Simulation summary

Task: estimate the HSE06 on r2SCAN geometries result for an O atom (neighbours Ga at 1.87 Å (which has 4 O), In at 2.11 Å (5 O), In at 2.22 Å (5 O); 2.62 Å from the defect) at an O vacancy holding one H (charge +1; as H on metal; the missing O was bonded to 1 In and 2 Ga; nearest metals Ga at 1.8 Å, Ga at 1.9 Å, In at 2.4 Å, Ga at 3.2 Å and Ga at 3.5 Å) in non-crystalline In–Ga–Zn oxide with [In]:[Ga]:[Zn] = 1:4:1 (remark: such values missed their lab check; a learned potential made the glass; the sign means little, as η is near 1).
Answer: quadrupole coupling C_Q of ¹⁷O 5.81 MHz and field-gradient asymmetry η 0.90

Q: What does RPBE give for an yttrium adatom on copper (111) (remark: the same calculation in r2SCAN+rVV10 missed its lab check on barriers)?
A: The hopping diffusion barrier in the easiest direction is 0.013 eV.

Q: What does r²SCAN give for copper diffusing by the vacancy mechanism in AlIr in Pm-3m, cubic (Al-site substitutional–vacancy pair, vacancy also on the Al site) (remark: not checked against measurements; the ideal crystal is unstable in this method; an upper bound; activation energies built on it missed their lab check)?
A: The migration barrier (in all three dimensions) is 2.48 eV and the top of the highest hop in which the guest moves (above the lowest guest-vacancy pair) is 2.28 eV.

Q: What does LAK on r2SCAN geometries give for an O atom (bonded to 4 In; 2.50 Å from the defect) at interstitial H (charge -1; as a hydroxyl; nearest metals In at 2.5 Å, In at 2.6 Å, In at 2.6 Å, In at 2.7 Å and In at 3.0 Å) in amorphous In2O3 (remark: such values missed their lab check; a learned potential made the glass; it may ionize in a larger cell; metals trap two of the electrons, and in HSE06 such forms are almost never as stable as charge +1; includes a lasting rearrangement of the glass)?
A: The quadrupole coupling C_Q of ¹⁷O is -1.87 MHz.

Task: estimate the HSE result for the point defect Ir<sub>Ge</sub> in zinc-blende GeSi in F-43m, cubic (ordered model, charge q = 0, spin moment 1 μ<sub>B</sub>) (remark: from a small supercell, whose images affect the defect strongly).
Answer: distance from Ir to Si (the 4 nearest Si) 2.31 Å and stretching force constant between Ir and Si (the 4 nearest Si) 10.6 eV/Å²

Q: What does r²SCAN give for Zr_Rh at the Σ5 (310)[001] STGB of CsCl-type RhAl (Rh substitutional site, 2.1 Å off the boundary plane, 1 solute/0.84 nm²) (remark: not checked against measurements)?
A: The segregation energy from a substitutional site in bulk RhAl (negative if bound) is -1.49 eV.

Task: estimate the TASK result for interstitial O near the SiO<sub>2</sub>/Si<sub>0.5</sub>Ge<sub>0.5</sub>(001) interface, with the Si<sub>0.5</sub>Ge<sub>0.5</sub> strained to Si (interface 2, 0.9 Å into the Si<sub>0.5</sub>Ge<sub>0.5</sub>, charge-dependent bonding: 1 Ge + 1 Si (q = 0), 2 Si (q = -2)) (remark: one site in one model; its rebonding leaves an atom further out short of a bond; its depth differs with its charge; the same calculation in HSE06 missed its lab check).
Answer: effective correlation energy U (charge -1) -0.77 eV

Q: What does HSE give for the point defect Fe<sub>Ti</sub> in rutile titanium dioxide (charge -1, spin 5/2, about D2h symmetry, nucleus: Fe with 6 O at 2.00 to 2.02 Å, part of the defect and with the most spin) (remark: transition-metal guests' couplings missed their lab check; the orbital term is left out, and may be large)?
A: The isotropic ⁵⁷Fe hyperfine coupling a is -20.6 MHz and the axial ⁵⁷Fe hyperfine coupling b (A∥ = a + 2b) is -0.08 MHz.